Calculated properties

r2SCAN predicts that W3Mo5 (Amm2) has an absorption of a small sphere in water (400 to 700 nm) of 9.3 μm²/μm³ and an absorption of a small sphere in water (700 to 1350 nm) of 5.0 μm²/μm³. r2SCAN gives intermetallic ScAg₂Au (I4̄m2) a states at the Fermi level of 0.44 per eV per atom. r2SCAN predicts that the 99Ru Mössbauer spectrum of V6Mo5Ru (Immm) has an isomer shift against Ru metal (Ru) of 0.14 mm/s and a quadrupole coupling (Ru) of -0.01 mm/s. r2SCAN predicts that strontium zinc gallium germanide (SrZnGaGe₂) (I4̄m2) has a nearest neighbours (Ge–Ge) of 2.55 Å, a nearest neighbours (Ga–Ge) of 2.61 Å, a nearest neighbours (Zn–Ge) of 2.61 Å and a nearest neighbours (Sr–Zn) of 3.41 Å. r2SCAN predicts that CCa₂Mo₂Si₂ (C2/m) has an absorption of a small sphere in water (400 to 700 nm) of 14 μm²/μm³ and an absorption of a small sphere in water (700 to 1350 nm) of 5.4 μm²/μm³. r2SCAN gives barium silver oxide (Ba₂AgO₃) (Immm) an elastic constant (C11) of 115 GPa, an elastic constant (C12) of 43.2 GPa, an elastic constant (C13) of 52.7 GPa, an elastic constant (C22) of 174 GPa, an elastic constant (C23) of 70.7 GPa and an elastic constant (C33) of 176 GPa. r2SCAN predicts that Ti3PtN (I4/mcm) has an interband ε2 (3 eV) of 16 and an interband ε2 (5 eV) of 11. r2SCAN gives C₃Ca₄S (P1) a volume of 20.1 Å³/atom. r2SCAN+U predicts that LiMnAlF6 (P-31c) has an electron mass (in the ab plane) of 0.60 m_e and an electron mass (along c) of 0.65 m_e. r2SCAN+rVV10 gives thallium indium neptunium bromide (TlIn₂NpBr₆) (R3) a hole mass (along c) of 20 m_e. r2SCAN gives Sr2RhH7 (C2/c) an electron mass (at 4° from c) of 0.92 m_e, an electron mass (at 4° from the normal to the bc plane) of 1.8 m_e and an electron mass (along b) of 3.5 m_e. r2SCAN predicts that intermetallic In₂Ga₃Bi (C2/m) has a formation energy of 0.08 eV/atom. r2SCAN gives BBr₅Sc₄ (C2/m) a mean Bader basin volume (Sc) of 11.7 Å³, a mean Bader basin volume (B) of 22.9 Å³ and a mean Bader basin volume (Br) of 33.2 Å³. r2SCAN predicts that intermetallic TiNbNiAu (P4mm) has a colour CIELAB (L*) of 81, a colour CIELAB (a*) of 1, a colour CIELAB (b*) of 0.00 and a colour CIELAB (C*) of 1. r2SCAN shifted to the HSE06 gap predicts that In2F3 (P-1) has a refractive index at long wavelengths of 2.49, an electronic permittivity of 6.21, a birefringence at long wavelengths of 1.142, a birefringence at 589 nm of 0.211, an onset of direct absorption at 1 per μm of 1.46 eV and a theoretical onset above band gap of 0.69 eV. r2SCAN predicts that C₃OSe₄Y₈ (R3̄m) has a wavelength (dip in reflectance) of 400 nm and a reflectance (dip in reflectance) of 22 %.